Simulation summary

Calculations on the neutral Snᵢ defect in CaIn₂SnTe₄ [P2/m, no. 10] (32-atom simulation cell, with respect to the elemental phases) with PBEsol yield an E_form of 1.09 eV.
Calculations on the neutral Al_W defect in WCrFeAl [F4̄3m, no. 216] (32-atom simulation cell, with respect to the elemental phases) with MACE-MPA-0 (machine-learned potential) yield an E_form of -0.32 eV.
With HSE06, we obtain for the neutral Cuᵢ defect in LuF₃ [Pm3̄m, no. 221] (Lu-rich case, periodic cell with 32 atoms) an E_form of 3.36 eV.
With PBEsol, we obtain for a neutral Pt vacancy (site 2 of 4) in Pt2Cu [P-1] (36-atom cell, Pt-rich) an E_form of 1.46 eV.
Calculations on the neutral Vac_Te defect (5-fold site) in La₄Te₇ [Cmm2, no. 35] (La-rich case, periodic cell with 33 atoms) with PBEsol (remark: doubtful: it relaxed to a cell whose proportions differ from the given one's by over 8%) yield an E_form of 1.14 eV.
Calculations on the neutral Ti_In defect in Ti₂Ir₂In [P4/mbm, no. 127] (30-atom simulation cell, with respect to the elemental phases) with TM (remark: doubtful: it includes the strain energy of another functional's geometry) yield an E_form of 0.06 eV.
With HSE06, we obtain for the neutral Sb_Ga defect (site 6 of 7) in Ga₇As₂Sb₅ [Cm, no. 8] (42-atom simulation cell, with respect to the elemental phases) (remark: doubtful: it includes the strain energy of another functional's geometry) an E_form of 1.70 eV.
With HSE06, we obtain for the neutral Vac_Zr defect (8-fold site) in ZrNiAuAl [P6̄m2, no. 187] (32-atom simulation cell, with respect to the elemental phases) (remark: doubtful: it includes the strain energy of another functional's geometry) an E_form of 3.43 eV.
Calculations on the neutral Snᵢ defect in CaSn₂S₅ [Pmmn, no. 59] (32-atom simulation cell, with respect to the elemental phases) with TM (remark: doubtful: it includes the strain energy of another functional's geometry) yield an E_form of -0.20 eV.
With HSE06, we obtain for the neutral Vac_Ga defect (site 1 of 3) in Y₂ZnGa₃ [P3m1, no. 156] (24-atom simulation cell, with respect to the elemental phases) (remark: doubtful: it includes the strain energy of another functional's geometry) an E_form of 1.55 eV.
Calculations on the neutral Hg_Te defect (site 3 of 6) in CdHg₅Te₆ [P3m1, no. 156] (36-atom simulation cell, with respect to the elemental phases) with PBEsol (remark: doubtful) yield an E_form of 1.50 eV.
Calculations on the neutral Vac_Ba defect (next to 6 As and 6 Au) in Ba₃Au₂Zn₂As₄ [P3̄m1, no. 164] (33-atom simulation cell, with respect to the elemental phases) with PBEsol (remark: doubtful) yield an E_form of 3.87 eV.
Calculations on the neutral P_Te defect in UPTe [I4/mmm, no. 139] (30-atom simulation cell, with respect to the elemental phases) with MACE-MPA-0 (machine-learned potential) yield an E_form of 0.43 eV.
Calculations on the neutral Vac_Br defect in K₃OBr [P4/mbm, no. 127] (30-atom simulation cell, with respect to the elemental phases) with MACE-MPA-0 (machine-learned potential) yield an E_form of 3.99 eV.
Calculations on the neutral Sc_In defect (4-fold site) in ScIn₂S₄ [Imma, no. 74] (28-atom simulation cell, with respect to the elemental phases) with HSE06 (remark: doubtful: it includes the strain energy of another functional's geometry) yield an E_form of -2.97 eV.
With r²SCAN+rVV10, we obtain for the neutral Vac_Mo defect in Hf₂Mo₃Cr [R3̄m, no. 166] (24-atom simulation cell, with respect to the elemental phases) an E_form of 3.81 eV.
Calculations on the neutral Znᵢ defect in Cd₅Zn₃Se₈ [Cm, no. 8] (32-atom simulation cell, with respect to the elemental phases) with r²SCAN+SOC (remark: doubtful: it includes the strain energy of another functional's geometry) yield an E_form of 1.96 eV.
With optB86b-vdW, we obtain for the neutral Oᵢ defect in B-Ta₂O₅ [C2/c, no. 15] (Ta-rich case, periodic cell with 28 atoms) (remark: doubtful: it includes the strain energy of another functional's geometry) an E_form of 5.72 eV.
Calculations on the neutral Vac_Cu defect (site 5 of 7) in Cu₁₄ZnSn [Amm2, no. 38] (48-atom simulation cell, with respect to the elemental phases) with r2SCAN yield an E_form of 1.27 eV.
With PBEsol, we obtain for the neutral Vac_Mo defect (site 1 of 5) in TaMo₇N₈ [Cm, no. 8] (32-atom simulation cell, with respect to the elemental phases) an E_form of 1.34 eV.
With r2SCAN, we obtain for the neutral Hᵢ defect in Ba₃SrMg₄ [P4/mmm, no. 123] (32-atom simulation cell, with respect to the elemental phases) an E_form of -0.51 eV.
Calculations on the neutral Ga_Ti defect (site 2 of 3) in Ti₅VGa₆ [Immm, no. 71] (36-atom simulation cell, with respect to the elemental phases) with optPBE-vdW (remark: doubtful: it includes the strain energy of another functional's geometry) yield an E_form of 0.90 eV.
Calculations on a neutral H interstitial in KHBr2 [P63/mmc] (32-atom cell, from the pure elements) with WC (remark: doubtful: it includes the strain energy of another functional's geometry) yield an E_form of 1.48 eV.
Calculations on the neutral Vac_S defect (site 6 of 7) in ZrSn₃S₇Se [Pm, no. 6] (36-atom simulation cell, with respect to the elemental phases) with HSE06+D3(BJ) (remark: doubtful: it includes the strain energy of another functional's geometry) yield an E_form of 2.14 eV.